the (100) TiNb2Al9 surface (C2/m, No. 12) (13.6 Å thick film) was studied in DFT (LDA), where its E_surf equals 1.92 J/m^2.